Calculated properties

Calculations on C16H8N2 (space group P-1) (at 2 GPa) with HSE06+D3 yield a longest distance from N to its first shell of neighbours of 1.156 Å and a change in volume of -11.78 %.

Calculations on C6Al2Cl10N2S4 (space group No. 2) (1.5 GPa) with r2SCAN+D3(BJ) yield a longest distance from N to its first shell of neighbours of 1.338 Å and a change in volume of -8.478 %.

With r2SCAN+D3(BJ), we obtain for C2N2S (space group No. 61) ((100) biaxial strain, ε = +2%) a longest distance from N to its first shell of neighbours of 1.157 Å and a strain normal to the (100) plane of -1.384 %.

Calculations on C12Cl8N4S2 (space group No. 12) (3 GPa) with HSE06+D3 yield a longest distance from N to its first shell of neighbours of 1.443 Å and a change in volume of -16.33 %.